{"compound": "Pb3CdZr5", "space_group": "P6_3/mcm", "system": "ε_biax = -1% in the (0001) plane", "method": "PBEsol", "volume [Å³/atom]": 21.6}
{"compound": "BiAg3Rb2KSb", "space_group": "R3m", "method": "PBEsol", "volume [Å³/atom]": 32.5}
{"compound": "NaAgF3", "space_group": "Pm-3m", "method": "SevenNet-0 (machine-learned potential)", "energy of formation [eV/atom]": -1.66}
{"compound": "VNi2AgS4", "space_group": "P-42m", "method": "WC", "remark": "doubtful: the average over energy may be far from the value at the Fermi level itself, and can even change the other way", "density of states within about 0.2 eV of the Fermi level [states/eV per atom]": 0.766}
{"compound": "Al2Co2AuFeTi2", "space_group": "P-4m2", "method": "r2SCAN", "remark": "not the ground state; doubtful: the cell isn't fully relaxed", "density of states within about 0.2 eV of the Fermi level [states/eV per atom]": 0.438, "spin polarisation near the Fermi level [%]": 58.25, "largest spin moment on one atom [μB]": 1.447}
{"compound": "D022 niobium trialuminide", "space_group": "I4/mmm", "system": "+2% biaxial strain in (110), no Poisson relaxation", "method": "HISS", "density of states within about 0.2 eV of the Fermi level [states/eV per atom]": 0.119, "energy relative to the unstrained cell [meV/atom]": 14.08, "mean in-plane stress, positive in tension [GPa]": 6.881}
{"compound": "C7H5N", "space_group": "Pc", "method": "B1WC", "theoretical band gap [eV]": 4.66}
{"compound": "ZrSc4N5", "space_group": "I4/m", "system": "ε_biax = +1% in the (100) plane", "method": "r2SCAN+SOC", "density of states within about 0.2 eV of the Fermi level [states/eV per atom]": 0.145}